Calculated properties

titanium manganese gallium germanide TiMn6Ga2Ge4 in P6/mmm, hexagonal; DFT (PBE); maximum local moment m_max 2.05 μ_B; net magnetization 0.71 T; magnitude of the spin polarization at the Fermi level 31 %
cesium copper oxide CsCu3O4 in Cmmm, orthorhombic; DFT (PBE); maximum local moment m_max 0.50 μ_B; net magnetization 0.00 T; lowest energy among non-FM spin configurations, referenced to FM -11 meV per magnetic atom
Co2Ce3B2N3 in I4/mmm, tetragonal; DFT (r2SCAN); maximum local moment m_max 0.60 μ_B; net magnetization 0.19 T; magnitude of the spin polarization at the Fermi level 67 %; lowest energy among non-FM spin configurations, referenced to FM 11 meV per magnetic atom
beryllium chromium oxide BeCrO3 in Pnma, orthorhombic; r2SCAN+U; maximum local moment m_max 1.95 μ_B; net magnetization 0.54 T; magnitude of the spin polarization at the Fermi level 100 %; lowest energy among non-FM spin configurations, referenced to FM 16.4 meV per magnetic atom
GdPt2Cu3 intermetallic in R3m, rhombohedral; r2SCAN+rVV10 (remark: the magnetic order is undecided); maximum local moment m_max 7.03 μ_B; net magnetization 0.91 T; magnitude of the spin polarization at the Fermi level 20 %; lowest energy among non-FM spin configurations, referenced to FM 3 meV per magnetic atom
iron antimonide Fe3Sb in Pm-3m, cubic; DFT (r2SCAN); maximum local moment m_max 2.90 μ_B; net magnetization 1.72 T; magnitude of the spin polarization at the Fermi level 37 %; lowest energy among non-FM spin configurations, referenced to FM 122.5 meV per magnetic atom
barium platinum oxide Ba2PtO2 in I4/m, tetragonal; hybrid DFT (HSE06); maximum local moment m_max 0.77 μ_B; net magnetization 0.00 T
lithium manganese arsenide Li3Mn2As2 in P4mm, tetragonal; DFT (r2SCAN); maximum local moment m_max 3.70 μ_B; net magnetization 0.00 T; magnitude of the spin polarization at the Fermi level 0.0 %; lowest energy among non-FM spin configurations, referenced to FM -187 meV per magnetic atom
ScGd2H3S3 in P-62m, hexagonal; DFT (r2SCAN); maximum local moment m_max 6.83 μ_B; net magnetization 0.00 T; lowest energy among non-FM spin configurations, referenced to FM -2 meV per magnetic atom
europium scandium fluoride EuScF6 in Fm-3m, cubic; DFT (r2SCAN) (remark: the magnetic order is undecided); maximum local moment m_max 5.87 μ_B; net magnetization 0.46 T; lowest energy among non-FM spin configurations, referenced to FM 0.0 meV per magnetic atom
lithium chromium titanium oxide Li2CrTiO4 in Imma, orthorhombic; r2SCAN+U; maximum local moment m_max 2.40 μ_B; net magnetization 0.32 T; lowest energy among non-FM spin configurations, referenced to FM -53 meV per magnetic atom
potassium manganese chloride K3MnCl5 in P6_3/mcm, hexagonal; r2SCAN+rVV10; maximum local moment m_max 4.47 μ_B; net magnetization 0.00 T; lowest energy among non-FM spin configurations, referenced to FM -8 meV per magnetic atom